* monoclinic Co2 Ir1(001) surface [C2/m], 11.6-Å-thick slab: DFT (r2SCAN) density of states within about 0.2 eV of the Fermi level 0.929 states/eV per atom, spin polarisation near the Fermi level -51.81 %, largest spin moment on one atom 2.035 μB